First-principles data

bare W(110), reaction [C2H5S]* + Hf(NMe2)4 → NMe2* + [C2H5S]Hf(NMe2)3 (Hf(NMe2)4 = tetrakis(dimethylamido)hafnium) at a full inhibitor layer of diethyl sulfide (bound by Et2S → C2H5S* + C2H5*; 2.7 per nm²), less one molecule per cell,, 1.48 nm² cell, gas at 10 Pa
functional: transition-state theory on optB88-vdW//r²SCAN+rVV10
remark: not checked against measurements; from a constrained structure, not a true saddle; the products lie above the transition state; with estimated vibrations
log10(k/s⁻¹) from the adsorbed state at 250 °C: -3.7

otherwise H-terminated Si(001)-2×1 with +3.0% in-plane strain, reaction Cl* + H* → HCl(g) (recombinative desorption) with one atom from each of two neighbouring top atoms that aren't dimerised (SiH-Cl and SiH-H), 2.51 nm² surface cell
functional: r²SCAN+rVV10
ΔE_ZPE of activation: -0.09 eV
ZPE contribution to the reaction energy, taken to the separated products: -0.07 eV

an extra Cu atom in amorphous ZrO2, charge +1, Fermi level at mid-gap, mean over cells' lowest sites
functional: HSE06 on r²SCAN geometries
remark: not checked against measurements; a learned potential made the glass
solution energy with a gas-phase Cu atom as reference: -3.06 eV

all-amorphous Al2O3-on-InGaZnO4 stack, model's only O atom bonded to two Al and two In in the amorphous Al2O3 in a stack
functional: PBEsol on HSE06 geometries
remark: atoms' shifts narrowly missed their lab check; one small model of the interface; the band offset between the layers probably has the wrong sign
initial-state O 1s binding energy minus the mean value inside amorphous InGaZnO4: -0.11 eV